Calculated properties

According to PET-OMat-S+D3(BJ) (machine-learned potential), BiSbSeTe2 (P2/m) (remark: without LO-TO splitting) has a maximum zone-center phonon frequency (no LO-TO splitting) of 167 cm⁻¹. According to rev-vdW-DF2, GaAl2SbAs2 (11-20) (P3m1) (8.4 Å thick film) has an EA of 4.19 eV. At the PBEsol level, CdZn2Te3 (P63mc) shows a calculated widest DOS gap near the Fermi level EF of 0.846 eV and a calculated E_LUMO − E_HOMO of 0.846 eV. According to TPSS, TiMo2IrO8 (P2/m) (remark: doubtful: it includes the strain energy of another functional's geometry) has an E_form of -1.85 eV/atom.